Computed values

With HSE06 on r²SCAN geometries, we obtain for an O atom (bonded to 2 In and 1 Zn; 3.27 Å from the defect) at interstitial H (charge -1; as a hydroxyl; nearest metals Zn at 2.4 Å, Zn at 2.4 Å, In at 2.6 Å, In at 2.7 Å and Ga at 3.1 Å) in amorphous In-Ga-Zn oxide (In:Ga:Zn = 5:1:6) (remark: such values missed their lab check; a learned potential made the glass; it may ionize in a larger cell; metals trap two of the electrons, and in HSE06 such forms are almost never as stable as charge +1; the sign means little, as η is near 1) a ¹⁷O NMR quadrupolar coupling parameter C_Q of 4.01 MHz. With r2SCAN, we obtain for an O atom (bonded to 3 In; 2.54 Å from the defect) at an O vacancy (charge 0; the missing O was bonded to 2 In and 1 Ga; nearest metals Ga at 1.4 Å, In at 2.0 Å, In at 2.0 Å, Ga at 3.1 Å and Zn at 3.1 Å) in low-density amorphous structure of InGaZnO4 at 4.75 grams per cubic centimetre (remark: such values missed their lab check; a learned potential made the glass) a ¹⁷O NMR quadrupolar coupling parameter C_Q of 5.25 MHz and a quadrupole asymmetry parameter η of 0.45. With HSE06 on r²SCAN geometries, we obtain for an O atom (bonded to 3 In and 1 Zn; 2.92 Å from the defect) at interstitial H (charge +1; as a hydroxyl; nearest metals In at 2.4 Å, In at 2.6 Å, Ga at 3.0 Å, In at 3.1 Å and In at 3.3 Å) in a-InGaZnO (In:Ga:Zn = 3:2:1) (remark: such values missed their lab check; a learned potential made the glass) a ¹⁷O NMR quadrupolar coupling parameter C_Q of 1.88 MHz. With HSE06 on r²SCAN geometries, we obtain for an O atom (bonded to 2 In and 1 Ga; 2.73 Å from the defect) at interstitial H (charge -1; as H on metal; nearest metals Ga at 1.7 Å, In at 2.3 Å, Ga at 2.9 Å, Ga at 3.2 Å and In at 3.3 Å) in amorphous In-Ga mixed oxide with a molar In-to-Ga ratio of 3:1 (remark: such values missed their lab check; a learned potential made the glass; usually not the lowest form at this charge) a ¹⁷O NMR quadrupolar coupling parameter C_Q of 5.43 MHz. Calculations on an O atom (bonded to 1 In, 2 Ga and 1 Zn; 2.85 Å from the defect) at an O vacancy holding one H (charge +1; as H on metal; the missing O was bonded to 1 In, 1 Ga and 1 Zn; nearest metals Zn at 2.0 Å, Ga at 2.0 Å, In at 2.9 Å, Ga at 3.1 Å and Ga at 3.2 Å) in a-InGaZnO (In:Ga:Zn = 1:2:1) with r2SCAN (remark: such values missed their lab check; a learned potential made the glass) yield a ¹⁷O NMR quadrupolar coupling parameter C_Q of 2.51 MHz and a quadrupole asymmetry parameter η of 0.69. Calculations on an O atom (bonded to 1 In, 1 Ga and 1 Zn; to 3 In and 1 Zn without the defect; 3.02 Å from the defect) at an O vacancy holding one H (charge -1; as H on metal; the missing O was bonded to 1 In and 3 Zn; nearest metals Zn at 1.7 Å, Zn at 1.9 Å, In at 2.0 Å, Zn at 2.1 Å and Zn at 3.3 Å) in a-InGaZnO (In:Ga:Zn = 3:1:2) with LAK on r²SCAN geometries (remark: such values missed their lab check; a learned potential made the glass; it may ionize in a larger cell; metals trap two of the electrons, and in HSE06 such forms are almost never as stable as charge +1) yield a ¹⁷O NMR quadrupolar coupling parameter C_Q of 3.58 MHz. With HSE06 on r²SCAN geometries, we obtain for an O atom (bonded to 3 In at 2.09 to 2.21 Å) in a-InGaZnO (In:Ga:Zn = 10:1:1) (defect-free, quenched sample 7) (remark: such values missed their lab check; a learned potential made the glass) a ¹⁷O NMR quadrupolar coupling parameter C_Q of -3.06 MHz. With HSE06 on r²SCAN geometries, we obtain for an O atom (bonded to 3 Ga; 3.46 Å from the defect) (the higher in coupling of 2 such) at an O vacancy (charge +2; the missing O was bonded to 3 Ga; nearest metals Ga at 1.6 Å, Ga at 2.0 Å, Ga at 2.1 Å, Ga at 3.6 Å and Ga at 3.6 Å) in amorphous Ga2O3 (remark: such values missed their lab check; a learned potential made the glass; includes a lasting rearrangement of the glass) a ¹⁷O NMR quadrupolar coupling parameter C_Q of 6.64 MHz. Calculations on an O atom (bonded to 3 In and 1 Ga; 3.47 Å from the defect) at an O vacancy with one H 4.3 Å away (charge -1; as H on metal; the missing O was bonded to 1 In and 2 Ga; the metals nearest to the vacant site are Ga at 1.6 Å, Ga at 1.7 Å, In at 1.8 Å, Ga at 2.7 Å and Ga at 4.2 Å) in amorphous In-Ga mixed oxide with a molar In-to-Ga ratio of 1:1 with LAK on r²SCAN geometries (remark: such values missed their lab check; a learned potential made the glass; metals trap two of the electrons, and in HSE06 such forms are almost never as stable as charge +1) yield a ¹⁷O NMR quadrupolar coupling parameter C_Q of -4.05 MHz. Calculations on an O atom (bonded to 4 Zn; 3.19 Å from the defect) at an O vacancy holding two H (charge +2; as one H on metal and a hydroxyl; the missing O was bonded to 4 Zn; nearest metals Zn at 1.9 Å, Zn at 1.9 Å, Zn at 2.1 Å, Zn at 3.2 Å and Zn at 3.4 Å) in amorphous In-Zn mixed oxide with a molar In-to-Zn ratio of 1:3 with r2SCAN (remark: such values missed their lab check; a learned potential made the glass) yield a ¹⁷O NMR quadrupolar coupling parameter C_Q of -1.27 MHz and a quadrupole asymmetry parameter η of 0.29. With r2SCAN, we obtain for an O atom (bonded to 2 In and 2 Zn; 3.53 Å from the defect) at interstitial H (charge +1; as a hydroxyl; nearest metals Zn at 2.4 Å, Zn at 2.6 Å, In at 2.7 Å, In at 2.9 Å and In at 2.9 Å) in amorphous In-Zn mixed oxide with a molar In-to-Zn ratio of 2:1 (remark: such values missed their lab check; a learned potential made the glass; the sign means little, as η is near 1) a ¹⁷O NMR quadrupolar coupling parameter C_Q of 3.31 MHz and a quadrupole asymmetry parameter η of 0.96. With HSE06 on r²SCAN geometries, we obtain for an O atom (of a hydroxyl; neighbours Ga at 1.93 Å (which has 4 O), Ga at 1.95 Å (4 O); H at 0.973 Å; 0.97 Å from the defect) at an O vacancy with two H 3.4 and 5.8 Å away (charge +2; as one H on metal and a hydroxyl; the missing O was bonded to 2 Ga and 1 Zn; the metals nearest to the vacant site are Ga at 1.7 Å, Ga at 2.0 Å, Zn at 2.2 Å, Ga at 3.3 Å and Zn at 3.4 Å) in amorphous Ga-Zn mixed oxide with a molar Ga-to-Zn ratio of 2:1 (remark: such values missed their lab check; a learned potential made the glass; includes a lasting rearrangement of the glass) a ¹⁷O NMR quadrupolar coupling parameter C_Q of 7.28 MHz and a quadrupole asymmetry parameter η of 0.74. With r2SCAN, we obtain for an O atom (bonded to 1 In, 1 Ga and 1 Zn at 1.85 to 2.05 Å) in a-InGaZnO (In:Ga:Zn = 2:1:3) (defect-free, quenched sample 5) (remark: such values missed their lab check; a learned potential made the glass) a ¹⁷O NMR quadrupolar coupling parameter C_Q of 4.87 MHz and a quadrupole asymmetry parameter η of 0.70. With r2SCAN, we obtain for an O atom (bonded to 1 In and 2 Ga; to 1 In and 3 Ga without the defect; 2.75 Å from the defect) at an O vacancy holding one H (charge -1; as H on metal; the missing O was bonded to 1 In and 2 Ga; nearest metals Ga at 1.7 Å, In at 1.9 Å, Ga at 2.1 Å, Ga at 3.1 Å and Ga at 3.6 Å) in amorphous In-Ga mixed oxide with a molar In-to-Ga ratio of 1:5 (remark: such values missed their lab check; a learned potential made the glass; metals trap two of the electrons, and in HSE06 such forms are almost never as stable as charge +1) a ¹⁷O NMR quadrupolar coupling parameter C_Q of 4.39 MHz and a quadrupole asymmetry parameter η of 0.30. Calculations on an O atom (bonded to 2 In and 1 Ga; to 3 In and 1 Ga without the defect; 3.82 Å from the defect) at interstitial H (charge -1; as H on metal; nearest metals Ga at 1.8 Å, In at 2.0 Å, In at 2.7 Å, Ga at 3.2 Å and In at 3.4 Å) in amorphous In-Ga oxide (In:Ga = 1:2) with HSE06 on r²SCAN geometries (remark: such values missed their lab check; a learned potential made the glass; usually not the lowest form at this charge) yield a ¹⁷O NMR quadrupolar coupling parameter C_Q of 4.11 MHz. Calculations on an O atom (bonded to 1 In and 2 Ga; 3.90 Å from the defect) at interstitial H (charge -1; as H on metal; nearest metals Zn at 1.6 Å, Ga at 1.8 Å, Ga at 2.4 Å, Ga at 2.8 Å and Ga at 2.9 Å) in amorphous In-Ga-Zn oxide (In:Ga:Zn = 1:4:1) with HSE06 on r²SCAN geometries (remark: such values missed their lab check; a learned potential made the glass; usually not the lowest form at this charge; includes a lasting rearrangement of the glass) yield a ¹⁷O NMR quadrupolar coupling parameter C_Q of 4.74 MHz.